Calculated properties

P63/mmc Ti(0001) on P-4m2 AlInAs2(100) [zincblende (110)] by r2SCAN+rVV10 with HSE06 band edges (remark: this method failed a lab check: a barrier's change between two metals on one substrate) => n-type SBH 0.715 eV, p-type SBH 0.683 eV
In0.8125Ga0.1875As/In0.6875Al0.25Ga0.0625As0.9375P0.0625 on InP(001) by HSE06 with spin–orbit coupling => barrier height for electrons going from the first layer to the second layer 0.347 eV, barrier height for holes going from the first layer to the second layer 0.203 eV, calculated energy gap of the first layer 0.421 eV, calculated energy gap of the second layer 0.972 eV
IrZr/a-HfSiO₄ interface by DFT (r2SCAN) (remark: a learned potential made the glass; this method failed a lab check: effective work function on HfO₂) => effective workfunction Φ_eff 3.97 eV
Pt(111)/NiPS₃(001) stack by r2SCAN+rVV10 (remark: this method failed a lab check: work of separation) => work of interfacial separation 2.09 J m⁻²
Pb(100)/InSe monolayer junction by r2SCAN+rVV10 with HSE06 band edges (remark: this method failed a lab check: a barrier's change between two contacts, against spectra) => n-type SBH 0.153 eV, p-type SBH 2.26 eV
a-Zr₀.₆Ti₀.₄O₂ gate dielectric on GaN by r2SCAN with hybrid band edges (remark: a learned potential made the glass) => valence-edge offset (barrier for holes) 1.03 eV
Al(111)/AgAlTe₂(110) stack by r2SCAN+rVV10 => smallest cross-interface atomic separation 2.62 Å, interfacial dipole energy -0.495 eV
C2/m Nb6C5(021) on I-42d AgGaSe2(101) by r2SCAN+rVV10 => smallest cross-interface atomic separation 1.97 Å, interfacial dipole energy -1.11 eV
Fdd2 Au2O3(100) on P21/c SrNb2O6(011), fit 2 by r2SCAN+rVV10 => work of interfacial separation 1.10 J m⁻², smallest cross-interface atomic separation 1.99 Å, interfacial dipole energy 1.70 eV
Cr/AlGaAs₂(110) interface by DFT (r2SCAN) => interfacial energy γ 1.67 J m⁻²
Ti₃Al(0001)/LaGa₂(0001) stack by r2SCAN+rVV10 => work of interfacial separation 3.30 J m⁻², smallest cross-interface atomic separation 2.57 Å, work function difference (film minus the substrate) 0.0412 eV
Fm-3m CoSi2(110) on Pnma SrRuO3(010) by r2SCAN+rVV10 => work of interfacial separation 3.31 J m⁻², smallest cross-interface atomic separation 1.68 Å, work function difference (film minus the substrate) 0.167 eV
anti-Ruddlesden–Popper Ca₄As₂O by an estimate of the branch point (r2SCAN+rVV10) => charge neutrality level above the VBM 0.77 eV
HfRh on amorphous ZrO2 by DFT (r2SCAN) (remark: a learned potential made the glass) => separated-electrode WF 3.74 eV, work of separation with slabs frozen at the interface geometry 3.45 J m⁻²
2D heterostructure GaS/TeO₂ by HSE06 with r2SCAN's spin-orbit shift => calculated energy gap of the bottom layer 3.67 eV, calculated energy gap of the top layer 3.30 eV
CaAg(010)/AlF₃(01-12) stack, lattice match 2 by r2SCAN+rVV10 (remark: this method failed a lab check: work of separation) => work of interfacial separation 0.795 J m⁻²
ZnSnAs₂(110)/GaSb(110) interface by r2SCAN+rVV10 with HSE06 band edges => barrier height for holes going from the film to the substrate -0.473 eV, barrier height for electrons going from the substrate to the film -0.444 eV
Pnma Pd3B(010) on P3121 GaPO4(10-10) by r2SCAN+rVV10 => smallest cross-interface atomic separation 2.20 Å, interfacial dipole energy -3.35 eV
Ca₃AsN(110)/GaGeTe(0001) stack by r2SCAN+rVV10 => work of interfacial separation 0.395 J m⁻², smallest cross-interface atomic separation 3.25 Å, interfacial dipole energy -1.39 eV
Pm(0001)/Ca₃BN₃(110) stack by r2SCAN+rVV10 (remark: this method failed a lab check: work of separation) => work of interfacial separation 1.28 J m⁻²
P213 FeSi(110) on Cmc21 Rb2S3(100) by r2SCAN+rVV10 with HSE06 band edges => barrier height for holes going from the film to the substrate 0.268 eV, barrier height for electrons going from the substrate to the film -0.671 eV
Sr₂TiO₄(001)/Cu₂ZnSnS₄(001) stack, lattice match 2 by r2SCAN+rVV10 => work of interfacial separation 1.23 J m⁻², smallest cross-interface atomic separation 2.01 Å, interfacial dipole energy -2.13 eV
Ti5Al2C3 in R-3m by DFT (r2SCAN) => K0 159 GPa
Nb₃Ag/a-HfSiO₄ interface by r2SCAN with HSE06 band edges (remark: a learned potential made the glass; doubtful) => p-type SBH 4.62 eV